First-principles data

Experimentally, Fe2O3 (R-3c) has a C44 of 85 GPa (hematite, single crystal, 298 K, sample quality questionable) and a C66 of 93.5 GPa (hematite, single crystal). r²SCAN predicts that alpha-Fe2O3 [R-3c, rhombohedral] has an elastic stiffness c44 of 83.1 GPa and an elastic stiffness c66 of 93.9 GPa.
Experiment gives Sc2ZnS4 (Fd-3m) an optical gap of 2.1 eV (spinel, optical absorption). G₀W₀@r²SCAN, plus r²SCAN's shift by spin-orbit coupling predicts that Sc2ZnS4 thiospinel (on the r2SCAN structure) has a calculated VBM–CBM gap of 2.04 eV.